Simulation summary

Task: estimate the r²SCAN+rVV10 result for tetragonal Bi3InPd4Ba2 in P-4m2.
Answer: formation energy per atom -0.70 eV atom⁻¹